LAK on r2SCAN geometries predicts that an O atom (neighbours Ga at 1.80 Å (which has 3 O), Zn at 1.98 Å (4 O), In at 2.20 Å (4 O); 2.89 Å from the defect) at an O vacancy holding one H (charge 0; as H on metal; the missing O was bonded to 1 In, 2 Ga and 1 Zn; nearest metals Ga at 1.8 Å, In at 2.5 Å, Ga at 2.6 Å, Zn at 2.6 Å and Zn at 3.3 Å) in amorphous InGaZnO4 of low density (5.53 g/cm³) (remark: not checked against measurements; a learned potential made the glass; it may ionize in a larger cell; this form is never the stable one in HSE06) has a one-third of the trace of the ¹⁷O hyperfine tensor of -44.5 MHz, a smallest-magnitude principal component of the oxygen-17 hyperfine interaction of -35.3 MHz, an intermediate-magnitude ¹⁷O A-tensor principal component of -35.4 MHz and a ¹⁷O hyperfine tensor eigenvalue of greatest magnitude of -62.9 MHz.